Computed values

Within r2SCAN meta-GGA, tetragonal Fe3Ir4 in No. 139 (partner: Cu(111)) is found to have a work of adhesion to Cu(111) by r2SCAN of 3.61 J/m².